Calculated properties

r2SCAN+rVV10 predicts that the reaction NH3(g) → N(surface) + 3/2 H2(g) on initially bare Mo(211), after adsorbing 12.4 N per nm² (0.97 nm² cell) (remark: this method missed its lab check; a rebuilt layer, which a real surface needn't reach; r2SCAN+rVV10's magnetism here may be an artefact) has an average ΔE of reaction over the coverage range from zero to the present coverage of -0.60 eV. DD-PBE0 on HSE06 geometries gives a phosphorus-on-silicon substitution neighboring a fluorine-on-oxygen substitution in zircon-type hafnium silicate (charge +1, spin 1/2, about Cs symmetry, nucleus: O with 1 P at 1.54 Å and 2 Hf at 2.20 to 2.41 Å, 1.54 Å from the atom with the most spin, mean of 2 alike) (remark: this charge is never the stable one) an isotropic part of the ¹⁷O hyperfine tensor of -36.2 MHz, a ¹⁷O anisotropic hfi parameter (A∥ − a)/2 of -16.1 MHz, a ¹⁷O quadrupolar coupling constant CQ of -5.34 MHz and an integrated spin magnetization in the atom's Voronoi volume of 0.088 electrons. HSE06 predicts that Al on Zr's site next to N on O's site in HfZrO4 in Pc (polar orthorhombic phase, Hf and Zr in alternate (001) planes, charge -1, spin 1/2, on the O site with 1 Hf and 2 Zr at a mean 2.11 Å, about C1 symmetry, nucleus: Hf with 6 O at 2.02 to 2.32 Å and 1 N at 2.22 Å, 2.22 Å from the atom with the most spin) (remark: the isotropic part lacks core polarization) has an isotropic hyperfine coupling constant of ¹⁷⁷Hf of -20.9 MHz and a dipolar ¹⁷⁷Hf hyperfine coupling constant T (A∥ = a_iso + 2T) of 0.62 MHz. r2SCAN gives an O atom (bonded to 2 In and 2 Zn; 3.74 Å from the defect) at an O vacancy holding one H (charge +1; as H on metal; the missing O was bonded to 3 In; nearest metals In at 1.9 Å, In at 2.1 Å, In at 2.3 Å, In at 3.1 Å and Ga at 3.3 Å) in a-In–Ga–Zn–O with cation ratio In:Ga:Zn = 2:1:1 (remark: not checked against measurements; a learned potential made the glass; without the cell's charged background, about 0.2 eV higher per unit of positive charge; with the core hole its sign may differ) an initial-state oxygen 1s core-electron binding energy minus its mean value in the film without defects of 0.53 eV and a defect-induced initial-state shift in the O 1s binding energy of the same atom of -0.02 eV. PBEsol ΔSCF on r2SCAN+rVV10 geometries predicts that a Ta atom (in C8H24N4Ta; bonded to 4 N, and to Cu of the surface) of the adsorbed product of the step Ta(NMe2)5 → Ta(NMe2)4* + NMe2* on clean (111) surface of copper (surface coverage 1.14 nm⁻²) (remark: its lab check passed, but had no case like this; its calibration, in a metal, may not carry over; the product may have lower forms; less sure for a transition metal in a compound) has a BE(Ta 4f7/2) relative to the Fermi edge with single-line experimental calibration of 24.60 eV. r2SCAN+rVV10//rev-vdW-DF2 predicts that SiH3Cl adsorbed on Ni/Si-terminated NiSi(111) precovered with 1.3 iPr-amd per nm² (1.54 nm² cell, iPr-amd: N,N'-diisopropylacetamidinate) (remark: the same calculation in rev-vdW-DF2 missed its lab check on clean surfaces; an adsorbed state may be short-lived) has an adsorption energy ΔE_ads (exothermic negative) of -0.48 eV. harmonic transition-state theory on rev-vdW-DF2 gives the reaction TiCpCl3* → TiCpCl2* + Cl* on Si-terminated C54-TiSi2(111) precovered with 5.1 I per nm² (supercell area of 1.36 nm²) (remark: this method missed its lab check on clean surfaces' barriers; any barrier to entering the layer is left out; may be too fast, as any rise to the separated fragments isn't counted) a base-10 logarithm of the reaction probability per incident gas molecule at 300 °C, if not blocked by the layer of -5.8. r2SCAN gives a near-interface V_C at SiO2/4H-SiC(1-100) (at a depth of 5.6 Å in the 4H-SiC from interface 2, site bound to 4 Si) (remark: one site in one model; shallow levels aren't counted) an equilibrium charge state for EF = E_VBM of 4H-SiC of 2 e and a most stable charge state when EF lies at the CBM of 4H-SiC of -2 e. PBEsol + non-self-consistent spin-orbit coupling on rescaled r2SCAN geometries predicts that a free-standing 3.14 nm thick (001) film of IrSi in Pnma (40 atomic layers, both faces Si-terminated and cut 0.89 Å above the next Ir layer, 300 K, current along [010]) (remark: not checked against measurements) has a ballistic electrical conductance per unit width with a rigid -0.2 eV shift of the Fermi level of 19.6 G₀/nm, a ballistic electrical conductance per unit width with a rigid -0.1 eV shift of the Fermi level of 25.3 G₀/nm, a ballistic electrical conductance per unit width with a rigid +0.1 eV shift of the Fermi level of 25.8 G₀/nm and a ballistic electrical conductance per unit width with a rigid +0.2 eV shift of the Fermi level of 24.9 G₀/nm. r2SCAN molecular dynamics gives a primary knock-on sulfur atom in MoS2 (molybdenum disulfide) (2H polytype, bonded to 3 Mo, 150-atom supercell at 0 K, r2SCAN+rVV10 lattice, recoil along [-1 0.24 0.76 0.03], 38° off a bond direction, passing 0.9 Å from the S atom 3.0 Å ahead) a max. PKA displacement (E_PKA = 20.6 eV) of 4.73 Å. r2SCAN+rVV10 predicts that the etch step (*Ge)2(*GeCl)SiCl + Cl(g) → (*Ge)(*GeCl)SiCl2 + *Ge• (Cl• breaking the Si-Ge back bond, from the Si side) on Si0.5Ge0.5(100)-2×1 capped with one Cl per dimer atom (site with one Si atom initially bonded to one Cl (2.04 Å) and three Ge (2.38, 2.39, 2.46 Å), 1.22 nm² surface cell) (remark: one random arrangement of the alloy; the saddle may be that of another motion) has a ZPVE correction to the activation barrier from the adsorbed state of 0.00 eV. a mean-field microkinetic model on r2SCAN+rVV10//rev-vdW-DF2 (worse than guessing on published processes) predicts that thermal ALD of Ir on Ir(211) from Ir(C2H4)2(acac), then N2H4 (doses: 10 Pa for 2 s then 100 Pa for 10 s, with 5 s purges, acac: acetylacetonate) (remark: this model missed its lab check; every site acts as a step edge in the model; the model has no sink for the precursor's carbon, so any that stays limits growth; no sign that the precursor is stable) has a high-temperature end of the ALD window for a scan from 50 to 400 °C of 400 °C.